DFT results

HISS predicts that LaCu₂Si (R-3m) has a DOS near EF (about ±0.2 eV) of 0.493 states/eV per atom, a mean Fermi velocity ⟨vF⟩ of 5.469 10⁵ m/s, a Hill shear modulus of 43.42 GPa, a polycrystalline Young's modulus (Hill) of 112.2 GPa, a c11 of 186.8 GPa and a c12 of 57.27 GPa.
SevenNet-0 (machine-learned potential) predicts that SrCuAsF (P4/nmm) (strained +2.25% in shear between [100] and [001]) has a strain energy of 0.708 meV/atom and a shearing stress (τ) of 0.541 GPa.
GAM gives GaVO4 (I-4) (at 2 GPa) a cell volume per atom of 17.1 Å³ per atom.
DFT-HSE06 predicts that Sc₆Pd₃LiAg₂ (Immm) has a computed electronic band gap of 0.00 eV.
PBEsol+D3(BJ) gives Si₇C (P-4m2) a DOS near EF (about ±0.2 eV) of 0.050 states/eV per atom.
vdW-DF2 gives Mg4SSe3 (Pm-3m) (-1% uniaxial strain along [001]) a cell volume per atom of 21.0 Å³ per atom.
DFT-PBEsol predicts that FrCdICl₂ (P4/mmm) has a transverse sound velocity vt of the polycrystalline aggregate of 1.595 km/s and a Debye temperature derived from elastic moduli of 165.8 K.
DFT-PBEsol gives Na2LiMoF6 (Fm-3m) a lowest zone-centre optic mode frequency (negative when imaginary) of -128.8 1/cm.
r²SCAN+D4 predicts that ordered Mg₀.₈Zn₀.₂Se (R3m) (under an applied pressure of 6 GPa) has an average high-frequency dielectric constant of 4.653, a polarization-averaged long-wavelength refractive index of 2.157 and a birefringence (ne − no) of -0.028.
DFT-PBEsol predicts that BaCO₃ (barium carbonate) (C2/m) has a computed electronic band gap of 4.32 eV.
DFT-PBEsol predicts that AlB3N4 (P-4m2) (-1.5% uniaxial strain along [110]) has a computed Eg^dir of 3.313 eV.
DFT-PBEsol predicts that SrTiF₆ (strontium fluorotitanate) (R-3m) has a lowest zone-centre optic mode frequency (negative when imaginary) of -31.41 1/cm, an average high-frequency dielectric constant of 2.675 and a polarization-averaged long-wavelength refractive index of 1.635.
DFT-HSE06 gives RhPtAl₂ (Cmmm) (at the lattice parameters of RhNiAl₂) (remark: doubtful: it relaxed to a cell whose proportions differ from the given one's by over 8%) a computed electronic band gap of 0.00 eV.
DFT-r2SCAN predicts that In₂GaPSb₂ (P3m1) has a lowest zone-centre optic mode frequency (negative when imaginary) of 26.23 1/cm.
r²SCAN+rVV10 predicts that YScS₃ (C2/m) (remark: doubtful) has a conduction-band effective mass of 0.72 m0.
DFT-r2SCAN predicts that SrB₂PtO₆ (R-3) (+3% biaxial strain parallel to (11-20)) has a cell volume per atom of 11.9 Å³ per atom.